Task: estimate the r²SCAN result for ScCd2Sn [P4/mmm].
Answer: imaginary part of the interband dielectric function at 0.5 eV 22, imaginary part of the interband dielectric function at 0.75 eV 20, imaginary part of the interband dielectric function at 1 eV 27, imaginary part of the interband dielectric function at 1.25 eV 39, imaginary part of the interband dielectric function at 1.5 eV 45 and imaginary part of the interband dielectric function at 2 eV 25

Q: What does r²SCAN give for La5CO4 [Immm]?
A: The imaginary part of the interband dielectric function at 0.5 eV is 24, the imaginary part of the interband dielectric function at 0.75 eV is 12, the imaginary part of the interband dielectric function at 1 eV is 6.2, the imaginary part of the interband dielectric function at 1.25 eV is 3.9, the imaginary part of the interband dielectric function at 1.5 eV is 3.4 and the imaginary part of the interband dielectric function at 2 eV is 3.3.

Q: What does r²SCAN give for Ca6PtAu [Amm2]?
A: The imaginary part of the interband dielectric function at 3 eV is 2.7 and the imaginary part of the interband dielectric function at 5 eV is 3.8.

Q: What does r²SCAN give for LaNi2RuB [P4/mmm]?
A: The imaginary part of the interband dielectric function at 0.5 eV is 21, the imaginary part of the interband dielectric function at 0.75 eV is 26, the imaginary part of the interband dielectric function at 1 eV is 27, the imaginary part of the interband dielectric function at 1.25 eV is 27, the imaginary part of the interband dielectric function at 1.5 eV is 26 and the imaginary part of the interband dielectric function at 2 eV is 26.

Task: estimate the r²SCAN+U result for CuMg6CoO8 [P4/mmm].
Answer: imaginary part of the interband dielectric function at 0.5 eV 2.3, imaginary part of the interband dielectric function at 0.75 eV 1.5, imaginary part of the interband dielectric function at 1 eV 0.74, imaginary part of the interband dielectric function at 1.25 eV 0.53, imaginary part of the interband dielectric function at 1.5 eV 1.0 and imaginary part of the interband dielectric function at 2 eV 1.2

Task: estimate the r²SCAN result for Tm2Al3Si2 [C2/m].
Answer: imaginary part of the interband dielectric function at 3 eV 22 and imaginary part of the interband dielectric function at 5 eV 8.9

Task: estimate the r²SCAN result for MgAg5 [C2/m].
Answer: imaginary part of the interband dielectric function at 3 eV 3.1 and imaginary part of the interband dielectric function at 5 eV 3.6

Q: What does r²SCAN give for Y2NiPt3Ga2 [P3m1]?
A: The imaginary part of the interband dielectric function at 0.5 eV is 89, the imaginary part of the interband dielectric function at 0.75 eV is 48, the imaginary part of the interband dielectric function at 1 eV is 31, the imaginary part of the interband dielectric function at 1.25 eV is 22, the imaginary part of the interband dielectric function at 1.5 eV is 17 and the imaginary part of the interband dielectric function at 2 eV is 13.

Q: What does r²SCAN+rVV10 give for Cu3HfTe4 [P-43m]?
A: The imaginary part of the interband dielectric function at 0.5 eV is 13, the imaginary part of the interband dielectric function at 0.75 eV is 4.0, the imaginary part of the interband dielectric function at 1 eV is 3.5, the imaginary part of the interband dielectric function at 1.25 eV is 1.6, the imaginary part of the interband dielectric function at 1.5 eV is 1.3 and the imaginary part of the interband dielectric function at 2 eV is 0.55.

Q: What does r²SCAN give for BaAuInSn2 [I4mm]?
A: The imaginary part of the interband dielectric function at 3 eV is 15 and the imaginary part of the interband dielectric function at 5 eV is 5.1.

Q: What does r²SCAN give for Zr3Co2CuAl3 [P-62m]?
A: The imaginary part of the interband dielectric function at 0.5 eV is 22, the imaginary part of the interband dielectric function at 0.75 eV is 32, the imaginary part of the interband dielectric function at 1 eV is 44, the imaginary part of the interband dielectric function at 1.25 eV is 34, the imaginary part of the interband dielectric function at 1.5 eV is 39 and the imaginary part of the interband dielectric function at 2 eV is 31.

Q: What does r²SCAN give for Zr6Ir7Ga16 [Fm-3m]?
A: The imaginary part of the interband dielectric function at 0.5 eV is 58, the imaginary part of the interband dielectric function at 0.75 eV is 32, the imaginary part of the interband dielectric function at 1 eV is 26, the imaginary part of the interband dielectric function at 1.25 eV is 20, the imaginary part of the interband dielectric function at 1.5 eV is 20 and the imaginary part of the interband dielectric function at 2 eV is 22.